crystal & space group & system & expt. & method & remark & result \\
\hline
cryolite-type Na$_3$ScCl$_6$ (010) surface & - & 10.8 Å thin film & - & GGA-PBE & - & average nearest-neighbour interatomic distance 2.549 Å; z$_{max}$ − z$_{min}$ of the slab's atomic positions 9.926 Å; shortest interatomic distance 2.382 Å \\
w-boron nitride (10$\bar{1}$0) surface & P6$_3$mc & 8.8 Å thin film & bulk BN (hexagonal, P63/mmc): band gap 5.97 eV (single crystal) & optB88-vdW & - & computed electronic band gap 3.86 eV \\
zirconium germanate (ZrGeO$_4$) & Cmmm & (010) facet, 16.7 Å thin film & - & GGA-PBE & - & electron affinity χ 6.11 eV \\
ordered Sc$_{0.8}$Al$_{0.2}$N (100) surface & C2/m & 9.1 Å thin film & - & GGA-PBE & - & surface energy 3.31 J m-2 \\
AlIn3Ga2P2Sb4 & C2 & - & - & PET-MAD-S 1.6 (machine-learned potential) & - & polycrystalline longitudinal sound velocity 4.182 km/s; shear sound speed (polycrystalline) 2.326 km/s; Θ$_D$ (elastic) 251.9 K \\
Al$_3$PN$_2$ & Cmc2$_1$ & - & - & MACE-MPA-0 (machine-learned potential) & - & mean atomic volume 13.3 Å³/atom \\
ordered MoSe$_{1.5}$Te$_{0.5}$ & P3m1 & neutral Se on the Te site, biaxially strained by -1.5% in the (0001) plane, supercell of 24 atoms, pure-element chemical potentials & - & r2SCAN+D3(BJ)+SOC & doubtful: it includes the strain energy of another functional's geometry & E$_f$ -1.02 eV \\
sodalite-type magnesia (001) surface & - & 6.6 Å thin film & MgO (Fm-3m): electron affinity 1.2 eV & r²SCAN & - & electron affinity χ 3.50 eV \\
L12 AuTi$_3$ (111) surface & - & 9.3 Å thin film & - & GGA-PBEsol & - & average nearest-neighbour interatomic distance 2.805 Å; z$_{max}$ − z$_{min}$ of the slab's atomic positions 6.934 Å; shortest interatomic distance 2.802 Å \\
PbSe & Cmcm & sheet, 4 layers & bulk PbSe (rocksalt, Fm-3m): smallest direct gap 0.29 eV (300 K, direct) & HSE06@PBE & - & computed min. direct gap 1.341 eV \\
β-MgCl2 & P-3m1 & sheet, 2 layers & - & r²SCAN & - & ionization potential (IP) 8.54 eV \\
inverse Heusler Mn$_2$RuSi (110) surface & - & 8.1 Å thin film & - & r²SCAN & - & magnetization M 1.73 μB/atom \\
Sn2SSe3 & P2/m & Br substituting for S, 1 in 4 & - & PET-OMat-S+D3(BJ) (machine-learned potential) & - & energy of substitution -0.49 eV \\
TaNbO5 & P21/m & (010) surface, 7.7 Å film & - & HSE06@PBE & - & computed min. direct gap 5.038 eV \\
gold monoselenide (AuSe) & C2/m & (010) facet, 5.6 Å thin film & - & PET-OMAD-S (machine-learned potential) & - & surface energy 0.80 J m-2 \\
WSeTe & P6$_3$mc & freestanding sheet, 2L & - & DFT-LDA & doubtful & ionization potential (IP) 5.55 eV \\
ordered SrZr$_{0.5}$Ti$_{0.5}$O$_3$ & P4/mmm & - & - & PBE+U & doubtful: it includes the strain energy of another functional's geometry & energy of mixing ΔE$_{mix}$ (reference states: SrTiO$_3$ and SrZrO$_3$, both in space group Pm$\bar{3}$m) 10.83 meV atom⁻¹ \\
WVS2Se2 & P-6m2 & Sb substituting for Se, 1 in 8 & - & GGA-PBE & - & average DOS within approximately ±0.4 eV of the Fermi level 0.355 states/eV per atom; spin polarization P close to the Fermi level -4.98 %; maximum spin magnetic moment on a single atom 0.802 Bohr magnetons \\
ordered Ge$_{0.125}$Si$_{0.875}$ & Amm2 & As substituting for Ge, substitution level 1/4 & - & DFT-LDA & doubtful: it includes the strain energy of another functional's geometry & energy of substitution 0.27 eV \\
Be$_3$ZnO$_4$ & I$\bar{4}$2m & Li substituting for Be (site 1 of 2), +0.5% biaxial strain in the (001) plane, 1/15 doping & - & GGA-PBEsol & - & a-axis length 4.046 Å; c-axis length 7.960 Å; ⟨d⟩ from the doped site to its 4 NNs 1.862 Å; change in cell volume per atom 1.947 % \\
ScBi$_2$FeO$_6$ & R3 & - & - & GGA-PBE & not the ground state & magnetization M 0.50 μB/atom \\
ordered Sn$_{0.5}$Ge$_{0.5}$SSe & - & freestanding sheet & - & GGA-PBE & doubtful & ionization potential (IP) 5.86 eV \\
titanium diantimonide (TiSb$_2$) & I4/mcm & (101) facet, 11.0 Å thin film & - & r²SCAN & doubtful: it includes the strain energy of another functional's geometry & surface energy 0.95 J m-2 \\
ordered GaSe$_{0.5}$S$_{0.5}$ & R3m & - & - & PBE0@PBE & - & computed electronic band gap 2.44 eV \\